Computed values

## RbKNb₂O₆ (P4/mmm)
LDA results
electron effective mass: 0.36 electron masses

## In₃GaAlP₅ (R3m)
PBEsol results
electron effective mass: 0.10 electron masses

## Hf₂Se₃S, free-standing 2D crystal, -1.6% uniaxial strain along the shortest lattice vector
PBE results
electron effective mass: 0.33 electron masses

## ZnSe (P3m1)
GLLB-SC results
electron effective mass: 0.12 electron masses
observed: ZnSe (F-43m): electron mass = 0.1451 m_e (polaron mass, cyclotron resonance)

## CO₂ (I-4m2)
PBE results
electron effective mass: 1.40 electron masses

## CsGeClI₂ (P4/mmm)
PBEsol results
remark: doubtful: the gap is so narrow that the bands may be inverted
electron effective mass: 0.05 electron masses

## Ga₆PAs₅ (P3m1)
PBEsol+D3(BJ) results
electron effective mass: 0.04 electron masses

## AlBN₂ (P3m1), 8 GPa
PBEsol results
electron effective mass: 0.48 electron masses